Rb2TlPuCl6 (space group P21/c) by r²SCAN+U → field gradient Vzz (Rb) 1.90 ×10²¹ V/m², field gradient's asymmetry (Rb) 0.95, quadrupole coupling size (Rb) 6.12 MHz, highest NQR line (Rb) 3.49 MHz, field gradient Vzz (Tl) -3.32 ×10²¹ V/m², field gradient's asymmetry (Tl) 0.62
CeMnSi (space group P4/nmm) by r2SCAN → mean Bader charge (Ce) 1.15 e, mean Bader charge (Mn) 0.34 e, mean Bader charge (Si) -1.49 e